{"compound": "the reaction 2 Ni(Me-amd)2(g) + SiH4(g) → Ni2Si(s) + 2 HMe-amd(g) + 2 CH3NCCH2(g) + 2 CH2NH(g) + 2 H2(g)", "system": "HMe-amd: N,N'-dimethylacetamidine, Me-amd: N,N'-dimethylacetamidinate", "method": "optB88-vdW//rev-vdW-DF2", "remark": "this method missed its lab check, putting depositions too far uphill", "electronic reaction energy [eV]": 1.71, "reaction free energy with each gas at 1 bar (200 °C) [eV]": -2.27, "reaction free energy with each gas at 1 bar (300 °C) [eV]": -3.03, "reaction free energy with each gas at 1 bar (400 °C) [eV]": -3.78}